First-principles data

Crystal, Symmetry, System, Theory, Remark, Result
Hf2TiSe6, "C2/m, #12", -, vdW-DF-cx, -, density of states within about 0.4 eV of the Fermi level 0.209 states/eV per atom
ZrTi3Mo4Si8, "C2, #5", "neutral carbon interstitial, 32-atom host supercell", PBE, -, density of states within about 0.4 eV of the Fermi level 0.596 states/eV per atom
SnBi, "Imm2, #44", "neutral tin vacancy, biaxially strained by +2.4% in the (100) plane, cell of 32 atoms", PBEsol, -, density of states within about 0.4 eV of the Fermi level 0.547 states/eV per atom
YB6, "Pm-3m, #221", "substitutional zirconium impurity at the yttrium site, sublattice concentration 1/4", r²SCAN, -, density of states within about 0.4 eV of the Fermi level 0.120 states/eV per atom
IrPtSi2, "P21/m, #11", "substitutional antimony impurity at the silicon site (6-fold site), sublattice concentration 1/16", PW91, -, density of states within about 0.4 eV of the Fermi level 0.178 states/eV per atom
CoNiSi4, "P4/mmm, #123", "substitutional silver impurity at the nickel site, sublattice concentration 1/4", AM05, -, density of states within about 0.4 eV of the Fermi level 0.203 states/eV per atom
MoPt2-type WPt2, -, "neutral platinum vacancy, 27-atom host supercell", PBEsol, -, density of states within about 0.4 eV of the Fermi level 0.542 states/eV per atom
IrCoAl2, "P4/mmm, #123", -, PBE, -, density of states within about 0.4 eV of the Fermi level 0.318 states/eV per atom; spin polarisation near the Fermi level 15.31 %; largest spin moment on one atom 0.270 μB
TaWS2Se2, "P3m1, #156", -, LDA, -, density of states within about 0.4 eV of the Fermi level 0.367 states/eV per atom
MoAs, "I41md, #109", "substitutional phosphorus impurity at the arsenic site, 25% P-doped, under +0.5% (001) epitaxial strain", PBEsol, -, density of states within about 0.4 eV of the Fermi level 0.645 states/eV per atom
In2NAs, "R3m, #160", "neutral hydrogen interstitial, biaxial ε∥ = -2%, (0001) plane in the ordered lattice's basis, cell size 28 atoms", PBE, -, density of states within about 0.4 eV of the Fermi level 0.223 states/eV per atom
Ca2CuO2Br2, -, 2D sheet, PBEsol, doubtful, density of states within about 0.4 eV of the Fermi level 0.114 states/eV per atom
Mg5Au, "R32, #155", "substitutional copper impurity at the gold site, sublattice concentration 1/4", PBEsol, doubtful, density of states within about 0.4 eV of the Fermi level 0.346 states/eV per atom
SnSi2Ge3, "P3m1, #156", -, LAK, -, density of states within about 0.4 eV of the Fermi level 0.033 states/eV per atom
BaPbGe2, "C2/m, #12", -, LDA, doubtful, density of states within about 0.4 eV of the Fermi level 0.452 states/eV per atom
Ti4PtNi3Si4, "Pm, #6", "neutral silicon vacancy (site 1 of 4), 24-atom host supercell", r²SCAN, -, density of states within about 0.4 eV of the Fermi level 0.618 states/eV per atom